Simulation summary

- Ca6N3H2Br (P-3m1): r2SCAN hydrostatic pressure coefficient of the energy gap -8.6 meV/GPa, calculated slope of Eg versus the natural logarithm of volume 0.47 eV, calculated derivative of the smallest direct gap with respect to ln V 0.47 eV, modulus of hydrostatic compression 54.8 GPa
- Sr₂CuB₂O₆ (No. 12): r2SCAN hydrostatic pressure coefficient of the energy gap 21.8 meV/GPa, calculated slope of Eg versus the natural logarithm of volume -1.32 eV, calculated derivative of the smallest direct gap with respect to ln V -1.22 eV, slope of ln(magnetic moment) vs. ln(volume) 0.04, modulus of hydrostatic compression 60.5 GPa
- P₂TeS₈ (No. 12): r²SCAN+rVV10 hydrostatic pressure coefficient of the energy gap -83.7 meV/GPa, calculated slope of Eg versus the natural logarithm of volume 0.64 eV, calculated derivative of the smallest direct gap with respect to ln V 0.23 eV, modulus of hydrostatic compression 7.7 GPa
- Sr₂Sb₂O₇ weberite: r2SCAN hydrostatic pressure coefficient of the energy gap 52.8 meV/GPa, calculated slope of Eg versus the natural logarithm of volume -7.86 eV, calculated derivative of the smallest direct gap with respect to ln V -8.40 eV, modulus of hydrostatic compression 149 GPa
- HfAg₂CaF₈ (No. 47): r2SCAN hydrostatic pressure coefficient of the energy gap -4.0 meV/GPa, calculated slope of Eg versus the natural logarithm of volume 0.31 eV, calculated derivative of the smallest direct gap with respect to ln V 0.35 eV, modulus of hydrostatic compression 78.1 GPa
- Ba2OsO6 (Fm-3m): r2SCAN hydrostatic pressure coefficient of the energy gap -2.9 meV/GPa, calculated slope of Eg versus the natural logarithm of volume 0.19 eV, calculated derivative of the smallest direct gap with respect to ln V 0.14 eV, modulus of hydrostatic compression 64.0 GPa
- SnAg₃Y₃S₈ (No. 166): r2SCAN hydrostatic pressure coefficient of the energy gap -44.1 meV/GPa, calculated slope of Eg versus the natural logarithm of volume 2.62 eV, calculated derivative of the smallest direct gap with respect to ln V 2.74 eV, modulus of hydrostatic compression 59.4 GPa
- C₁₂H₁₂N₂O₃S (No. 2): r²SCAN+rVV10 hydrostatic pressure coefficient of the energy gap -98.1 meV/GPa, calculated slope of Eg versus the natural logarithm of volume 1.32 eV, calculated derivative of the smallest direct gap with respect to ln V 1.26 eV, modulus of hydrostatic compression 13.4 GPa
- AuCuSe₃S (No. 11): r2SCAN hydrostatic pressure coefficient of the energy gap -91.0 meV/GPa, calculated slope of Eg versus the natural logarithm of volume 3.01 eV, calculated derivative of the smallest direct gap with respect to ln V 1.33 eV, modulus of hydrostatic compression 33.1 GPa
- Sn₄Sr₄Ba₃ (No. 71): r2SCAN hydrostatic pressure coefficient of the energy gap -45.9 meV/GPa, calculated slope of Eg versus the natural logarithm of volume 1.18 eV, calculated derivative of the smallest direct gap with respect to ln V -0.43 eV, modulus of hydrostatic compression 25.8 GPa
- C₁₄H₉CuN₆S (No. 2): r²SCAN+rVV10 hydrostatic pressure coefficient of the energy gap -7.3 meV/GPa, calculated slope of Eg versus the natural logarithm of volume 0.10 eV, calculated derivative of the smallest direct gap with respect to ln V 0.10 eV, modulus of hydrostatic compression 13.9 GPa
- RbPO₂F₂ (No. 62): r2SCAN hydrostatic pressure coefficient of the energy gap 146 meV/GPa, calculated slope of Eg versus the natural logarithm of volume -2.47 eV, calculated derivative of the smallest direct gap with respect to ln V -2.50 eV, modulus of hydrostatic compression 16.9 GPa
- C18H16CoN6O2S2 (P-1): r²SCAN+rVV10 hydrostatic pressure coefficient of the energy gap -58.0 meV/GPa, calculated slope of Eg versus the natural logarithm of volume 0.72 eV, calculated derivative of the smallest direct gap with respect to ln V 0.36 eV, slope of ln(magnetic moment) vs. ln(volume) -0.03, modulus of hydrostatic compression 12.4 GPa
- Mn₂Cu₅O₁₀ (No. 2): r²SCAN+U hydrostatic pressure coefficient of the energy gap 14.7 meV/GPa, calculated slope of Eg versus the natural logarithm of volume -0.90 eV, calculated derivative of the smallest direct gap with respect to ln V -1.00 eV, slope of ln(magnetic moment) vs. ln(volume) 0.02, modulus of hydrostatic compression 61.2 GPa
- InBiBa₄O₈ (No. 65): r2SCAN hydrostatic pressure coefficient of the energy gap 29.5 meV/GPa, calculated slope of Eg versus the natural logarithm of volume -2.94 eV, calculated derivative of the smallest direct gap with respect to ln V -4.86 eV, modulus of hydrostatic compression 99.6 GPa
- Ba2CaCuCr2F14 (C2/c): r²SCAN+U hydrostatic pressure coefficient of the energy gap -35.5 meV/GPa, calculated slope of Eg versus the natural logarithm of volume 2.16 eV, calculated derivative of the smallest direct gap with respect to ln V 2.25 eV, slope of ln(magnetic moment) vs. ln(volume) 0.04, modulus of hydrostatic compression 60.9 GPa
- Ag2CoPdF6 (P-1): r²SCAN+U hydrostatic pressure coefficient of the energy gap -19.1 meV/GPa, calculated slope of Eg versus the natural logarithm of volume 0.96 eV, calculated derivative of the smallest direct gap with respect to ln V 0.97 eV, slope of ln(magnetic moment) vs. ln(volume) -0.02, modulus of hydrostatic compression 50.2 GPa
- Pd(SeO3)2 (P21/c): r2SCAN hydrostatic pressure coefficient of the energy gap 43.5 meV/GPa, calculated slope of Eg versus the natural logarithm of volume -1.52 eV, calculated derivative of the smallest direct gap with respect to ln V -2.32 eV, modulus of hydrostatic compression 34.9 GPa
- CdMgTe₂ (No. 160): r²SCAN+rVV10 hydrostatic pressure coefficient of the energy gap 85.4 meV/GPa, calculated slope of Eg versus the natural logarithm of volume -3.46 eV, calculated derivative of the smallest direct gap with respect to ln V -3.46 eV, modulus of hydrostatic compression 40.5 GPa
- MgCoO₅P (No. 2): r²SCAN+U hydrostatic pressure coefficient of the energy gap -12.3 meV/GPa, calculated slope of Eg versus the natural logarithm of volume 1.56 eV, calculated derivative of the smallest direct gap with respect to ln V 1.95 eV, slope of ln(magnetic moment) vs. ln(volume) 0.08, modulus of hydrostatic compression 127 GPa
- Sr2(Se2O5)(SeO3) (P-1): r2SCAN hydrostatic pressure coefficient of the energy gap -49.4 meV/GPa, calculated slope of Eg versus the natural logarithm of volume 1.39 eV, calculated derivative of the smallest direct gap with respect to ln V 1.97 eV, modulus of hydrostatic compression 28.2 GPa
- Pr6N3S4Br (Pnma): r2SCAN (remark: 4f levels left out) hydrostatic pressure coefficient of the energy gap -5.3 meV/GPa, calculated slope of Eg versus the natural logarithm of volume 0.40 eV, calculated derivative of the smallest direct gap with respect to ln V 0.06 eV, modulus of hydrostatic compression 75.6 GPa
- Ag₂SrTeSe (No. 156): r²SCAN+rVV10 hydrostatic pressure coefficient of the energy gap 26.8 meV/GPa, calculated slope of Eg versus the natural logarithm of volume -1.36 eV, calculated derivative of the smallest direct gap with respect to ln V -1.36 eV, modulus of hydrostatic compression 50.5 GPa
- La3AlSe6 (Cmc21): r²SCAN+rVV10 hydrostatic pressure coefficient of the energy gap -18.3 meV/GPa, calculated slope of Eg versus the natural logarithm of volume 0.98 eV, calculated derivative of the smallest direct gap with respect to ln V 0.98 eV, modulus of hydrostatic compression 53.5 GPa
- Al(HPO4)(H2PO4)·H2O (P21/c): r²SCAN+rVV10 hydrostatic pressure coefficient of the energy gap 105 meV/GPa, calculated slope of Eg versus the natural logarithm of volume -5.24 eV, calculated derivative of the smallest direct gap with respect to ln V -5.00 eV, modulus of hydrostatic compression 50.1 GPa
- WSr₃N₄ (No. 31): r2SCAN hydrostatic pressure coefficient of the energy gap 47.2 meV/GPa, calculated slope of Eg versus the natural logarithm of volume -3.50 eV, modulus of hydrostatic compression 74.2 GPa
- BiAgOSe (No. 129): r2SCAN hydrostatic pressure coefficient of the energy gap 13.6 meV/GPa, calculated slope of Eg versus the natural logarithm of volume -1.08 eV, calculated derivative of the smallest direct gap with respect to ln V -4.05 eV, modulus of hydrostatic compression 79.2 GPa
- NbVO4 (P21/c): r²SCAN+U hydrostatic pressure coefficient of the energy gap -15.9 meV/GPa, calculated slope of Eg versus the natural logarithm of volume 3.46 eV, calculated derivative of the smallest direct gap with respect to ln V 2.52 eV, slope of ln(magnetic moment) vs. ln(volume) 0.30, modulus of hydrostatic compression 218 GPa
- RbVO₆S (No. 19): r2SCAN hydrostatic pressure coefficient of the energy gap 32.1 meV/GPa, calculated slope of Eg versus the natural logarithm of volume -0.85 eV, calculated derivative of the smallest direct gap with respect to ln V -0.85 eV, modulus of hydrostatic compression 26.5 GPa
- C₆H₃Li₂N₃O₇ (No. 4): r²SCAN+rVV10 hydrostatic pressure coefficient of the energy gap -6.9 meV/GPa, calculated slope of Eg versus the natural logarithm of volume 0.14 eV, modulus of hydrostatic compression 19.7 GPa
- K₃Na₄Si₃BF₂₂ (No. 44): r2SCAN hydrostatic pressure coefficient of the energy gap 164 meV/GPa, calculated slope of Eg versus the natural logarithm of volume -5.41 eV, calculated derivative of the smallest direct gap with respect to ln V -5.41 eV, modulus of hydrostatic compression 32.9 GPa
- NbMgLaBaO₆ (No. 216): r2SCAN hydrostatic pressure coefficient of the energy gap 21.0 meV/GPa, calculated slope of Eg versus the natural logarithm of volume -3.26 eV, calculated derivative of the smallest direct gap with respect to ln V -3.28 eV, modulus of hydrostatic compression 155 GPa